TlCa2Rb (No. 225) by r²SCAN → mass density 4.47 g/cm³, formation energy with respect to competing phases 229 meV atom⁻¹, crystal binding energy relative to isolated atoms 1.85 eV per atom, total DOS at the Fermi energy 0.03 per eV per atom
URuPtGaSi (P4/nmm) by r²SCAN → largest local moment 2.36 μ_B, net magnetization 0.00 T, abs(P(EF)) 0.0 %, energy gain of the FM state over the most stable alternative spin configuration -127.5 meV per magnetic atom
kesterite-type ZnCu2GeS4 by r²SCAN → atomic volume 18.5 Å^3/atom
Co15Mn2Y2 (No. 194) by r²SCAN → formation enthalpy -0.09 eV per atom